{"compound": "SiO2 (amorphous, ordinary density, from bond switching)", "system": "reaction Si-O + H2 → Si-H + H-O of one molecule with one Si-O bond, in the final state of the reaction at Si in 4-fold O coordination, cleaving a typical 1.6 Å bond to O that linked 2 Si at an angle of 147°", "method": "r2SCAN+rVV10", "remark": "the glass is a bond-switching model", "Si···O separation of the attacked centre and the leaving atom [Å]": 2.86, "distance of the molecule's attacking hydrogen atom from the attacked silicon atom [Å]": 1.44, "r(attacking H···transferred H) [Å]": 2.83, "separation between the departing oxygen and the hydrogen being transferred [Å]": 0.97}
{"compound": "a-InGaZnO (In:Ga:Zn = 2:1:3)", "system": "O atom (of a hydroxyl; neighbours In at 2.16 Å (which has 6 O), In at 2.22 Å (5 O), Zn at 2.28 Å (5 O); H at 0.964 Å; 0.96 Å from the defect) at interstitial H (charge +1; as a hydroxyl; nearest metals In at 2.7 Å, In at 2.8 Å, Zn at 2.8 Å, Zn at 2.8 Å and Ga at 3.1 Å), convolved with a 1 eV broadening function, energies calibrated on the observed peak of ZnO", "method": "r2SCAN with a full core hole", "remark": "not checked against measurements; a learned potential made the glass; includes a lasting rearrangement of the glass", "cross section at the 1st of 2 maxima in the O K-edge NEXAFS spectrum [Mb]": 1.39, "O K-edge absorption cross section at the 2nd of 2 peaks [Mb]": 1.03}
{"compound": "bixbyite In2O3", "space_group": "Ia-3, No. 206", "system": "vacancy-F pair (V_In–F_i), at the In site with 6 O neighbors (average distance 2.19 Å), spin moment 2 μB in the 0 charge state and 1 μB in the -1 charge state", "method": "HISS", "remark": "the same atoms are lower as another defect; one charge is never the lowest (negative U)", "mass-weighted atomic displacement between the relaxed 0 and -1 charge states [amu^½ Å]": 3.81, "largest single-atom relaxation between charge states 0 and -1 [Å]": 0.42}
{"compound": "β-ZrF4(100) plus one ZrF4 formula unit", "system": "ligand transfer F* + SnCl4 → Cl* + SnFCl3, which hands Cl to the added Zr atom (originally bonded to 6 F), periodic surface cell, 1.54 nm² in area", "method": "HSE06-D3(BJ)//r2SCAN+rVV10", "remark": "r2SCAN+rVV10 missed its lab check on barriers; a higher saddle may lie on the way; the saddle may be that of another motion", "E(TS) − E(adsorbed state) [eV]": 0.16, "TS energy relative to separated reactants [eV]": -0.48, "reverse barrier from the adsorbed products [eV]": 0.04, "overall barrier including desorption (largest rise from any state to a later one) [eV]": 1.28}
{"compound": "a-InGaZnO (In:Ga:Zn = 1:4:1)", "system": "O atom (bonded to 1 In and 2 Ga at 1.83 to 2.29 Å), pristine, quenched model 4", "method": "r2SCAN with semicore states", "remark": "such values missed their lab check; a learned potential made the glass; the sign means little, as η is near 1", "¹⁷O C_Q [MHz]": 5.49}
{"compound": "F-terminated Si(111) (one F per top-layer Si atom)", "system": "Zr atom (in Cl3Zr; bonded to 3 Cl, and to 2 F of the surface) of reacted ZrCl4 (split into Cl3FZr (with F from the slab, on F) and Cl (on Si)), adsorption density 0.87 nm⁻²", "method": "PBEsol ΔSCF on r2SCAN+rVV10 geometries", "remark": "not checked against measurements; an idealized termination; other products may be lower; less sure, as electrons probably drifted into a level that the hole pulls down; less sure for a transition metal in a compound", "ΔBE(Zr 3d5/2) vs. gas-phase ZrCl4 (reference Zr bonded to 4 Cl) [eV]": -0.62}
{"compound": "cadmium-doped zinc blende ZnS, 16.7 at.% on the cation sublattice", "system": "σ = 0, single SQS configuration, Zn40Cd8S48", "method": "LDA", "remark": "not checked against measurements", "energy referenced to the wurtzite polymorph [meV per formula unit]": -5.8}
{"compound": "Fe-on-In substitutional defect near the amorphous HfO2/amorphous In3GaZn2O8 heterointerface", "system": "0.7 Å from interface 2 in a-In3GaZn2O8, coordinated by 6 O", "method": "r2SCAN", "remark": "one site in one model; shallow levels aren't counted; includes a wider rearrangement of the stack", "stable charge state at the VBM of amorphous In3GaZn2O8 [e]": 1, "most stable charge state when EF lies at the CBM of a-In3GaZn2O8 [e]": 0.00}
{"compound": "bare Ru(0001)", "system": "O atom (bonded to C and Ti, and to Ru of the surface; one of 3 alike) of intact adsorbed Ti(OiPr)4, coverage 0.63 per nm²", "method": "r2SCAN ΔSCF on r2SCAN+rVV10 geometries", "remark": "its lab check passed, but had no case like this", "EB(O 1s) (EF = 0, calibrated to one experimental line) [eV]": 531.63}
{"compound": "hydroxylated monoclinic HfO2(-111), with 2.3 terminal OH and 2.3 bridging OH per nm²", "system": "N atom (bonded to 2 C and Ta; one of 5 alike) of intact adsorbed Ta(NMe2)5, coverage 0.76 per nm²", "method": "r2SCAN ΔSCF on r2SCAN+rVV10 geometries", "remark": "not checked against measurements; at best metastable, as a reacted form is lower", "nitrogen 1s core-level binding-energy shift relative to N bonded to 2 C and Ta in gaseous Ta[N(CH3)2]5, mean of 5 atoms of this kind [eV]": -0.73, "initial-state component of the N 1s core-level shift (CLS) with respect to N bonded to 2 C and Ta in the free Ta(NMe2)5 molecule, averaged over the 5 such atoms [eV]": 0.25, "relaxation contribution to the N 1s BE shift relative to N bonded to 2 C and Ta in the free Ta(NMe2)5 molecule, a mean over 5 such atoms [eV]": -0.98}
{"compound": "BP (F-43m) at 6.25% Mg occupancy of the B site (2.7×10²¹ Mg atoms per cm³)", "system": "periodic dopants in the neutral charge state, lattice vectors of the r2SCAN-relaxed undoped host, spin-orbit effects omitted", "method": "TASK on r2SCAN geometries", "remark": "not checked against measurements", "VBM energy of the doped crystal relative to the pristine VBM, after alignment at the host cores [eV]": 0.548, "retained spectral weight at the valence band maximum (VBM) [%]": 71, "proportion of the VBM wavefunction residing on Mg [%]": 2.7, "doping-induced conduction band edge shift (aligned at the host cores) [eV]": 0.225, "Bloch spectral weight of the CB edge [%]": 88, "Mg character at the bottom of the conduction band [%]": 1.4}
{"compound": "boundary diffusion of interstitial B along the [001]-axis Σ5 (210) symmetric tilt grain boundary in CsCl-type NiAl", "method": "r2SCAN", "remark": "not checked against measurements", "migration energy along [001] [eV]": 1.59, "migration energy along [1-20] [eV]": 2.35, "minimum migration barrier over directions, relative to the bulk value [eV]": 1.33, "migration barrier in the easiest direction minus the bulk's, plus the segregation energy [eV]": -1.94}